DFT results

PBEsol+DMFT run on Ba2CuO2F2 (I4/mmm) finished: largest lasting magnetic moment of any d shell in the paramagnetic regime = 0.782 Bohr magnetons, max. instantaneous d moment = 0.911 Bohr magnetons
HSE06+BSE run on TiAg3F7 (No. 160) finished: ground-state direct-exciton binding energy = 1.093 eV, lowest optically allowed excitonic transition energy = 2.400 eV, strong optical absorption onset E_onset at 10 μm⁻¹ = 2.704 eV
r²SCAN+D3(BJ) run on Po3AsP (No. 13), +1.5% (100) biaxial strain finished: d_max from P to its first coordination shell = 3.224 Å
DFT (PBEsol) run on Cu3Ti (No. 221), in the unit cell of TiPd3 finished: total magnetic moment per atom = 0.33 Bohr magnetons per atom